First-principles data

Crystal  System  Functional  Remark  Log10 of the rate constant of crossing the barrier in s⁻¹ (from the adsorbed state, 25 °C)  Log10 of the rate constant of crossing the barrier in s⁻¹ (from the adsorbed state, 250 °C)  Log10 of the rate constant of crossing the barrier in s⁻¹ (from the adsorbed state, 600 °C)
α-quartz SiO2(0001) with 9.7 geminal silanols per nm²  etch step (*O)SiF3 + HF(g) + iPrOH(g) → *OH + CH3(CH(CH3)(OH))(g) + SiF4(g) (HF breaking the last Si-O back bond, with iPrOH as the proton's relay; once the site has reacted with 1 HF), 1.44 nm² cell  transition-state theory on ωB97M-V//r²SCAN+rVV10  r2SCAN+rVV10 missed its lab check on barriers; the products lie above the transition state  -7.6  0.2  4.5
β-Si3N4(0001) with 6.0 NH2 and 6.0 NH per nm²  etch step (*N)2(*NH)Si(OH) + HF(g) + H2O(g) → (*N)2SiF(OH)···*NH2 + H2O(g) (HF adding across the Si-N back bond (to *NH), with H2O as the proton's relay), 1.50 nm² cell  transition-state theory on rev-vdW-DF2//r²SCAN+rVV10  r2SCAN+rVV10 missed its lab check on barriers; a proton is already shared or passed in the adsorbed state; the products lie above the transition state  -9.1  -0.2  4.6